DFT results

Compound; Case; Theory; Remark; Result
bare Ge(100), with buckled dimers (p(2×2)); "surface Ge atom (bonded to 3 Ge, and to N of the adsorbate; 0.6 Å below the adsorbate-free surface's top heavy atom) beside intact adsorbed pyridine, coverage 0.78 per nm²"; r2SCAN ΔSCF on r2SCAN+rVV10 geometries; a 3p hole stands in for the 3d one; "EB(Ge 3d5/2) (adsorbate-free surface E_vac = 0, calibrated to one experimental line) 34.16 eV; EB(Ge 3d5/2) − EB(substrate Ge 3d5/2) 0.36 eV; initial-state term of ΔEB(Ge 3d5/2) relative to the substrate line 0.22 eV; Ge 3d5/2 core-level shift from the substrate line (final-state part only) 0.14 eV"
Si0.5Ge0.5(100) with all dimers as OH–Si–Ge–H, alternating in orientation along the row; "surface Ge atom (bonded to H, 2 Si and Ge; 1.6 Å below the surface's top heavy atom; one of 2 alike)"; HSE06 ΔSCF on r2SCAN+rVV10 geometries; "one random arrangement of the alloy; a 3p hole stands in for the 3d one"; "Ge 3d5/2 BE (vs. E_vac, one-point calibration to experiment) 33.58 eV; EB(Ge 3d5/2) − EB(substrate Ge 3d5/2) 0.16 eV"